Crystal, Space group, System, Theory, Remark, Result
AuCl, I41/amd, -, r2SCAN meta-GGA, -, low-frequency dielectric constant 5.1
Ga4Al2N3P3, P3m1, -, HSE06 hybrid DFT, "doubtful: the step to a band edge, which was taken from another method's bands, may not hold here", computed HOMO-LUMO energy gap ΔEHL 0.000 eV
Al3Cu, Pm-3m, -, DFT (PBE), doubtful, alloy formation energy referenced to the Fm-3m phases of copper and aluminum -43.87 meV atom⁻¹
wurtzite mercuric sulfide, -, "Ga_{Hg} center, 1 in 18", PET-OMat-S (machine-learned potential), -, substitution energy -1.29 eV
GaAl5As6, Pmm2, "neutral As vacancy (site 1 of 4), 24-atom cell", DFT (PBEsol), -, average outward relaxation of the first-neighbor shell around the defect -0.273 angstrom; maximum displacement of a host atom from its unrelaxed position 0.411 angstrom
LaCoAl4, Pmma, "(001) surface, 20.8 Å film", DFT (PBEsol), -, density of states N(E) averaged over approximately EF ± 0.2 eV 0.345 states/eV per atom
Zn2PI, R3m, "nanosheet, 2 layers", HSE06@PBE, doubtful, IP 5.04 eV
InGaNAs, P3m1, -, DFT (PBEsol), -, density of states N(E) averaged over approximately EF ± 0.4 eV 0.309 states/eV per atom
TaAsO5, Pnma, "As_{Ta}[0] center, 28-atom cell, from the pure elements", DFT (PBE), doubtful, E_f 8.10 eV
GaAlSb2, Cm, -, PBE+D3(BJ), -, average electron effective mass 0.05 mₑ
ordered Mg0.2Zn0.8O, I-4, "Mg_{Zn}[0] center, 40-atom cell", DFT (PBEsol), -, average outward relaxation of the first-neighbor shell around the defect -0.004 angstrom; maximum displacement of a host atom from its unrelaxed position 0.015 angstrom
WGeSi, -, "(110)-oriented film, about 9 Å thick, with Sn for the outermost Ge", rSCAN, -, computed E_gap 0.00 eV